Simulation summary

We ran r2SCAN+rVV10 on HfMn2Te4 [P2/m] and found that its formation energy is -0.70 eV per atom.

When Fe21W2B6 [Fm-3m] is calculated with r²SCAN, the formation energy is -0.11 eV per atom.

When NiV3 [Pm-3n] is calculated with r²SCAN, the formation energy is -0.17 eV per atom.

When Hf3GeC2 [R-3m] is calculated with r²SCAN, the formation energy is -0.97 eV per atom.

When InFeZnO4 [Cm] is calculated with r2SCAN+U, the formation energy is -1.79 eV per atom.

We ran r²SCAN on MoN [Cmc21] and found that its formation energy is -0.52 eV per atom. In experiments on MoN (phase not stated), the formation enthalpy is -70 kJ/mol, or -0.363 eV/atom.

When BaSiO3 [Pbcm] is calculated with r²SCAN, the formation energy is -3.18 eV per atom. Measurements on BaSiO3 (P212121) find a formation enthalpy of -1623.6 kJ/mol (298 K).

We ran r²SCAN on Ag4Ca3Si3 [P4/mmm] and found that its formation energy is -0.14 eV per atom.